First-principles data

Q: What does DFT (r2SCAN) give for an O atom (bonded to 2 In and 2 Ga; 3.71 Å from the defect) at an O vacancy holding two H (charge +2; as one H on metal and a hydroxyl; the missing O was bonded to 3 In and 1 Zn; nearest metals In at 1.8 Å, Zn at 2.0 Å, In at 2.4 Å, In at 2.6 Å and Ga at 3.5 Å) in amorphous InGaZnO4 (remark: not checked against measurements; a learned potential made the glass; includes a lasting rearrangement of the glass; without the cell's charged background, about 0.2 eV higher per unit of positive charge; with the core hole its sign may differ)?
A: The initial-state ΔBE(O 1s) vs. the O mean in the defect-free film is 0.66 eV and the O 1s binding energy shift without final-state effects, relative to the same atom in the absence of the defect is 0.05 eV.